As3 Cs1 Hg1 O6 [R3]
functional: r2SCAN
remark: doubtful
volume: 20.1 Å³/atom

Cu2ZnCrO4 [C2221]
functional: r2SCAN
net moment: 0.25 μB/atom

Hf2 N4 Zr1 [Pm]
functional: PBE
remark: doubtful
hole mass (harmonic mean over directions): 2.623 m_e

Nb2 Re1 W1 Zr2 [C2/m]
functional: SevenNet-l3i5 (machine-learned potential)
shear modulus (Hill average): 42.99 GPa
Young's modulus (Hill average): 120.1 GPa

ScTaO4 [Pc], +1% biaxial strain in the (010) plane
functional: r2SCAN
volume: 11.1 Å³/atom

ordered Si0.375Ge0.625 [Cm]
functional: r2SCAN
lattice constant a: 14.65 Å
lattice constant b: 3.930 Å
lattice constant c: 6.797 Å
density: 4.285 g/cm³
mean distance to the nearest neighbour: 2.398 Å
β of the conventional cell: 117.6 °

SnSi3CGe3 [Cm], +3% biaxial strain in the (001) plane
functional: PBE
energy relative to the unstrained cell: 17.60 meV/atom
mean in-plane stress, positive in tension: 4.426 GPa

Fe1 Ni1 Pt1 Ti1 [Pmmm], using the MnFePtNi cell parameters
functional: PBE
mean distance to the nearest neighbour: 2.629 Å
mean distance from the Ti site to its 12 nearest neighbours: 2.648 Å

TaWReP3 [Cm]
functional: PET-OMAD-S (machine-learned potential)
energy of formation: -0.58 eV/atom

C1 Ge2 Si2 Sn1 [Cm], shear strain of +3.38% between the [001] and [010] directions
functional: LDA
density of states within about 0.2 eV of the Fermi level: 0.162 states/eV per atom
energy relative to the unstrained cell: 4.930 meV/atom
shear stress: 2.548 GPa

Hf3 O8 Si1 [Immm], (100) plane strained biaxially by -2.25%
functional: r2SCAN
calculated smallest direct gap: 3.382 eV

Au1 Mg1 Na4 [I422]
functional: LDA
density of states within about 0.2 eV of the Fermi level: 0.396 states/eV per atom

S1 Se1 Sn1 [P-3m1], (0001) plane strained biaxially by -2.4%
functional: PBE+D3(BJ)
remark: doubtful
static permittivity: 16.9

Hf1 O4 Sn1 [P-4m2]
functional: PBEsol
lattice constant a: 3.558 Å
lattice constant c: 5.299 Å
density: 8.939 g/cm³
mean distance to the nearest neighbour: 2.038 Å

Ga1 Ge2 In1 Te5 [P3m1]
functional: LDA
volume: 26.1 Å³/atom

Ba2AgSb [Fm-3m], +3.38% shear strain between [110] and [001]
functional: r2SCAN
energy relative to the unstrained cell: 2.201 meV/atom
shear stress: 0.565 GPa